1. Cs5In(P2Se6)2 (P4_2/m): r2SCAN+rVV10 n(Cs 5p) per atom summed over filled states 6.0, normalized first moment of the occupied Cs 5p projected density of states about the VBM -8.00 eV, n(In 5s) per atom summed over filled states 1.0, normalized first moment of the occupied In 5s projected density of states about the VBM -5.96 eV, n(In 5p) per atom summed over filled states 1.6, n(P 3p) per atom summed over filled states 3.0